Calculated properties

DFT-PBEsol predicts that SnMn5 (space group Cmmm) has a longitudinal wave velocity of the polycrystalline aggregate of 6.175 km/s, a vt (polycrystal) of 3.449 km/s and a ΘD (elastic) of 495.9 K. DFT-PBEsol predicts that Al2Ga2Cd3ZnCa2 (space group C2) has a longitudinal wave velocity of the polycrystalline aggregate of 4.319 km/s, a vt (polycrystal) of 2.355 km/s and a ΘD (elastic) of 283.6 K. DFT-PBEsol predicts that V2Nb2Ta (space group Cm) has a longitudinal wave velocity of the polycrystalline aggregate of 4.838 km/s, a vt (polycrystal) of 1.781 km/s and a ΘD (elastic) of 239.9 K. PET-OMat-S (machine-learned potential) gives RuRhInSn (space group F-43m) a longitudinal wave velocity of the polycrystalline aggregate of 4.548 km/s, a vt (polycrystal) of 2.164 km/s and a ΘD (elastic) of 281.9 K. DFT-PBEsol predicts that Hf3SeS2 (space group Cmcm) has a longitudinal wave velocity of the polycrystalline aggregate of 5.077 km/s, a vt (polycrystal) of 2.966 km/s and a ΘD (elastic) of 379.3 K. DFT-r2SCAN gives Mn2GeSe4 (space group I-42m) (remark: doubtful: it relaxed to a cell whose proportions differ from the given one's by over 8%) a longitudinal wave velocity of the polycrystalline aggregate of 3.312 km/s, a vt (polycrystal) of 1.729 km/s and a ΘD (elastic) of 193.4 K. MACE-MPA-0 (machine-learned potential) gives Na6OTe2 (space group Fm-3m) a longitudinal wave velocity of the polycrystalline aggregate of 3.776 km/s, a vt (polycrystal) of 2.170 km/s and a ΘD (elastic) of 245.0 K. DFT-PBEsol predicts that AuCu3Ba4 (space group P-6m2) has a longitudinal wave velocity of the polycrystalline aggregate of 2.334 km/s, a vt (polycrystal) of 1.230 km/s and a ΘD (elastic) of 125.3 K. PET-OMAD-S (machine-learned potential) gives InY3O (space group Pm-3m) a longitudinal wave velocity of the polycrystalline aggregate of 4.925 km/s, a vt (polycrystal) of 2.841 km/s and a ΘD (elastic) of 339.8 K. DFT-PBEsol predicts that Zn2CdMgSe2S2 (space group C2) has a longitudinal wave velocity of the polycrystalline aggregate of 4.542 km/s, a vt (polycrystal) of 2.236 km/s and a ΘD (elastic) of 263.2 K. DFT-PBEsol gives Al3V2Nb (space group C2/m) a longitudinal wave velocity of the polycrystalline aggregate of 6.891 km/s, a vt (polycrystal) of 3.661 km/s and a ΘD (elastic) of 496.9 K. DFT-PBEsol gives In2AgLiSe3S (space group P1) a longitudinal wave velocity of the polycrystalline aggregate of 3.523 km/s, a vt (polycrystal) of 1.696 km/s and a ΘD (elastic) of 192.6 K. SevenNet-l3i5 (machine-learned potential) gives Cu2YMg (space group Fm-3m) a longitudinal wave velocity of the polycrystalline aggregate of 4.350 km/s, a vt (polycrystal) of 2.082 km/s and a ΘD (elastic) of 265.1 K. DFT-PBEsol gives MnNi5 (space group Cmmm) a longitudinal wave velocity of the polycrystalline aggregate of 6.220 km/s, a vt (polycrystal) of 3.418 km/s and a ΘD (elastic) of 515.5 K. PET-OMAD-S (machine-learned potential) gives VScBa2O6 (space group Fm-3m) a longitudinal wave velocity of the polycrystalline aggregate of 6.888 km/s, a vt (polycrystal) of 4.014 km/s and a ΘD (elastic) of 566.6 K. DFT-PBEsol gives VTaY2O8 (space group I-4m2) a longitudinal wave velocity of the polycrystalline aggregate of 6.096 km/s, a vt (polycrystal) of 2.930 km/s and a ΘD (elastic) of 408.9 K. PET-OMat-S (machine-learned potential) predicts that GaPdNb6 (space group Pm-3) has a longitudinal wave velocity of the polycrystalline aggregate of 5.053 km/s, a vt (polycrystal) of 2.399 km/s and a ΘD (elastic) of 309.1 K. PET-OMAD-S (machine-learned potential) gives SnIrMgLi (space group F-43m) a longitudinal wave velocity of the polycrystalline aggregate of 4.272 km/s, a vt (polycrystal) of 2.210 km/s and a ΘD (elastic) of 292.4 K. DFT-PBEsol gives AuAgRhSc (space group Pmmm) a longitudinal wave velocity of the polycrystalline aggregate of 4.643 km/s, a vt (polycrystal) of 2.425 km/s and a ΘD (elastic) of 319.7 K. DFT-PBEsol gives ordered Ba1.5Ca2.5Cd (space group P1) a longitudinal wave velocity of the polycrystalline aggregate of 2.884 km/s, a vt (polycrystal) of 1.652 km/s and a ΘD (elastic) of 159.9 K. DFT-PBEsol predicts that Cd4Te3O (space group P-43m) has a longitudinal wave velocity of the polycrystalline aggregate of 3.220 km/s, a vt (polycrystal) of 1.260 km/s and a ΘD (elastic) of 139.1 K. DFT-PBEsol gives Ti6W3Ni2Pd (space group Immm) a longitudinal wave velocity of the polycrystalline aggregate of 5.484 km/s, a vt (polycrystal) of 2.885 km/s and a ΘD (elastic) of 393.6 K. DFT-PBEsol gives TaNbMo10 (space group C2/m) a longitudinal wave velocity of the polycrystalline aggregate of 6.226 km/s, a vt (polycrystal) of 3.280 km/s and a ΘD (elastic) of 436.5 K. DFT-PBEsol predicts that Ir2Fe5CrN2 (space group I4/mmm) (remark: doubtful) has a longitudinal wave velocity of the polycrystalline aggregate of 6.043 km/s, a vt (polycrystal) of 3.470 km/s and a ΘD (elastic) of 522.1 K. DFT-PBEsol predicts that AgAuCa (space group Imma) has a longitudinal wave velocity of the polycrystalline aggregate of 3.503 km/s, a vt (polycrystal) of 1.621 km/s and a ΘD (elastic) of 197.5 K. DFT-PBEsol predicts that ordered InSb0.75P0.25 (space group P-43m) has a longitudinal wave velocity of the polycrystalline aggregate of 3.696 km/s, a vt (polycrystal) of 1.958 km/s and a ΘD (elastic) of 204.9 K. DFT-PBEsol gives Ti2HfBa3P6 (space group C2/m) a longitudinal wave velocity of the polycrystalline aggregate of 4.925 km/s, a vt (polycrystal) of 2.755 km/s and a ΘD (elastic) of 324.0 K. MACE-MPA-0 (machine-learned potential) predicts that Cu4PtNb (space group F-43m) has a longitudinal wave velocity of the polycrystalline aggregate of 5.196 km/s, a vt (polycrystal) of 2.677 km/s and a ΘD (elastic) of 379.1 K. MACE-MPA-0 (machine-learned potential) predicts that In6Hf (space group Fm-3m) has a longitudinal wave velocity of the polycrystalline aggregate of 3.402 km/s, a vt (polycrystal) of 1.821 km/s and a ΘD (elastic) of 206.0 K. GFN1-xTB (tight binding) predicts that AlGa3PAs2Sb (space group P1) has a longitudinal wave velocity of the polycrystalline aggregate of 4.648 km/s, a vt (polycrystal) of 2.496 km/s and a ΘD (elastic) of 287.3 K. PET-OMat-S (machine-learned potential) gives PbSc3 (space group Pm-3m) a longitudinal wave velocity of the polycrystalline aggregate of 3.933 km/s, a vt (polycrystal) of 2.205 km/s and a ΘD (elastic) of 253.9 K. DFT-PBEsol gives CoNi3Ag2 (space group P2/m) a longitudinal wave velocity of the polycrystalline aggregate of 5.061 km/s, a vt (polycrystal) of 2.468 km/s and a ΘD (elastic) of 355.4 K.